DFT results

compound  symmetry  system  method  result
A15 Mo3Si  Pm-3n  Nb substituting for Si, 25% Nb  PBEsol+DMFT  largest paramagnetic-state d-shell local moment at long times 0.105 μ_B; largest instantaneous d-shell magnetic moment 1.745 μ_B
Fe3Si  Fm-3m  -  PBEsol+DMFT  largest paramagnetic-state d-shell local moment at long times 2.301 μ_B; largest instantaneous d-shell magnetic moment 2.579 μ_B
Co3CuN  #221  neutral copper vacancy, supercell of 35 atoms  PBEsol+DMFT  largest paramagnetic-state d-shell local moment at long times 0.876 μ_B; largest instantaneous d-shell magnetic moment 1.605 μ_B
Ti3InN  #221  -  PBEsol+DMFT  largest paramagnetic-state d-shell local moment at long times 0.250 μ_B; largest instantaneous d-shell magnetic moment 1.620 μ_B
Co4NiSi5  #83  neutral cobalt vacancy, supercell of 30 atoms  PBEsol+DMFT  largest paramagnetic-state d-shell local moment at long times 0.150 μ_B; largest instantaneous d-shell magnetic moment 1.310 μ_B
NbP2  P-1  -  PBEsol+DMFT  largest paramagnetic-state d-shell local moment at long times 0.000 μ_B; largest instantaneous d-shell magnetic moment 1.695 μ_B; quasiparticle mass enhancement factor m*/mb 1.046
wurtzite-stannite Cu2HgSiS4  -  chromium at the silicon position, 1 in every 4 substituted  PBEsol+DMFT  largest paramagnetic-state d-shell local moment at long times 2.397 μ_B; largest instantaneous d-shell magnetic moment 2.817 μ_B
Mg2Ni3O8  C2/m  S substituting for O (next to 1 Mg and 2 Ni), 1 in 16  PBEsol+DMFT  largest paramagnetic-state d-shell local moment at long times 0.882 μ_B; largest instantaneous d-shell magnetic moment 1.339 μ_B